First-principles data

compound  case  theory  remark  arithmetic mean of the Voigt and Reuss bulk moduli [GPa]  Hill average of the shear modulus, μ_H [GPa]
HfO2 (polar orthorhombic, Pca2_1) co-doped with La on 3.12% and Y on 3.12% of cation sites, with charge-compensating vacancies on 1.56% of the O sublattice  σ = 0, single SQS configuration, Hf30LaYO63  DFT (PBEsol)  not checked against measurements  206  104
Ga-doped polar orthorhombic Hf0.25Zr0.75O2 (Pca2₁) with Ga on 6.25% of cation sites and charge-compensating vacancies on 1.56% of O sites  σ = 0, single SQS configuration, Zr23Hf7Ga2O63  hybrid DFT (HSE06)  not checked against measurements  193  91
Ho-doped polar orthorhombic ZrO2 (Pca2₁) with Ho on 18.8% of cation sites and charge-compensating vacancies on 4.69% of O sites  σ = 0, single SQS configuration, Zr26Ho6O61  hybrid DFT (HSE06)  not checked against measurements; the polar phase is strongly distorted; a more distorted form of the stress-free polar phase is lower  189  81
polar orthorhombic (Pca21) ZrO2 with Al on 6.25% of the cation sites and H on 3.12% of the anion sites  stress-free, one quasi-random Zr30Al2O62H2 cell  DFT (LDA)  not checked against measurements  208  101
polar orthorhombic (Pca21) HfO2 with Ca on 3.12% of the cation sites and W on 3.12% of the cation sites  stress-free, one quasi-random Hf30CaWO64 cell  DFT (PBEsol)  not checked against measurements  208  108
polar orthorhombic (Pca21) Hf0.25Zr0.75O2 with Sr on 6.25% of the cation sites and compensating vacancies on 3.12% of the O sites  stress-free, one quasi-random Zr23Hf7Sr2O62 cell  r2SCAN+rVV10  not checked against measurements  193  96
polar orthorhombic (Pca21) Hf0.5Zr0.5O2 with Ga on 3.12% of the cation sites and F on 1.56% of the anion sites  stress-free, one quasi-random Zr16Hf15GaO63F cell  DFT (PBEsol)  not checked against measurements  206  103
La-V co-doped m-ZrO2 (P21/c), 9.38 cat% La and 9.38 cat% V  σ = 0, single SQS configuration, Zr26La3V3O64  r2SCAN+rVV10  not checked against measurements  145  63
Tb-doped polar orthorhombic ZrO2 (Pca2₁) with Tb on 12.5% of cation sites and charge-compensating vacancies on 3.12% of O sites  σ = 0, single SQS configuration, Zr28Tb4O62  DFT (LDA)  not checked against measurements; a more distorted form of the stress-free polar phase is lower  216  87
layer-ordered lanthanum-substituted HfO2 in the polar oIII phase (Pca2_1, 12.5 cat.% dopant filling consecutive cation planes in turn normal to a, compensated by V_O on 3.12% of the O sublattice)  fully relaxed Hf28La4O62 supercell  DFT (r2SCAN)  not checked against measurements  204  93
polar Pca2₁ phase of HfO2 with 6.25 cat.% Ca and 6.25 cat.% W  σ = 0, single SQS configuration, Hf28Ca2W2O64  hybrid DFT (HSE06)  not checked against measurements  191  106